Task: estimate the rev-vdW-DF2//r2SCAN+rVV10 result for the reaction HF(g) → F(surface) + 1/2 H2(g) on initially unpassivated, dimerized silicon (100) in the buckled p(2×2) structure, after adsorbing 13.5 fluorine atoms per nm² (periodic surface cell, 1.18 nm² in area) (remark: r2SCAN+rVV10 missed its lab check on metals; a rebuilt layer, which a real surface needn't reach).
Answer: mean ΔE$_{rxn}$ from zero up to this coverage -1.57 eV

Task: estimate the rev-vdW-DF2//r2SCAN+rVV10 result for the reaction 1/2 O2(g) → O(surface) on Ge(111) whose top Ge atoms each carry one Cl, after 14.4 O per nm² have adsorbed (periodic surface cell, 1.25 nm² in area) (remark: r2SCAN+rVV10 missed its lab check on metals; a rebuilt layer, which a real surface needn't reach).
Answer: mean ΔE$_{rxn}$ from zero up to this coverage -2.28 eV and mean ΔE$_{rxn}$ from 7.2 nm⁻² up to this coverage -2.43 eV

Q: What does rev-vdW-DF2//r2SCAN+rVV10 give for the reaction O(g) → O(surface) on O/Nb(110) with 4.3 O atoms nm⁻² adsorbed on the originally clean surface (periodic surface cell, 0.92 nm² in area) (remark: r2SCAN+rVV10 missed its lab check)?
A: The mean ΔE$_{rxn}$ from zero up to this coverage is -8.05 eV.

Task: estimate the r2SCAN+rVV10 result for the reaction HF(g) → F(surface) + 1/2 H2(g) on F/Ag(100) with 9.0 F atoms nm⁻² adsorbed on the originally clean surface (periodic surface cell, 1.33 nm² in area) (remark: this method missed its lab check).
Answer: mean ΔE$_{rxn}$ from zero up to this coverage -0.03 eV

Task: estimate the rev-vdW-DF2//r2SCAN+rVV10 result for the reaction HF(g) → F(surface) + 1/2 H2(g) on initially bare GaAs(110), after adsorbing 22.2 F per nm² (1.35 nm² cell) (remark: r2SCAN+rVV10 missed its lab check on metals; a rebuilt layer, which a real surface needn't reach).
Answer: mean ΔE$_{rxn}$ from zero up to this coverage -0.49 eV

Task: estimate the (RPA+rSE)@PBEsol//r2SCAN+rVV10 result for the reaction HF(g) → HF(surface, split or whole) on diamond(111), with one H on each top C atom, after adsorbing 1.1 HF per nm² (0.88 nm² cell) (remark: r2SCAN+rVV10 missed its lab check on metals; a rebuilt layer, which a real surface needn't reach; this coverage is unstable against its neighbours, or a lower structure was missed).
Answer: mean ΔE$_{rxn}$ from zero up to this coverage 2.51 eV

Task: estimate the RPBE//r2SCAN+rVV10 result for the reaction O(surface) + 2 HBr(g) → 2 Br(surface) + H2O(g) on initially clean bixbyite Y$_2$O$_3$(111) with 4.6 O atoms per nm² each replaced by 2 Br (periodic surface cell, 1.94 nm² in area) (remark: not checked against measurements; a rebuilt layer, which a real surface needn't reach).
Answer: mean ΔE$_{rxn}$ from zero up to this coverage -1.55 eV and mean ΔE$_{rxn}$ from 3.1 nm⁻² up to this coverage -0.46 eV

Q: What does rev-vdW-DF2//r2SCAN+rVV10 give for the reaction Br(g) → Br(surface) on Br-adsorbed ZrN(100) (θ = 1.2 Br/nm², initially adsorbate-free surface) (periodic surface cell, 0.84 nm² in area) (remark: not checked against measurements)?
A: The mean ΔE$_{rxn}$ from zero up to this coverage is -4.08 eV.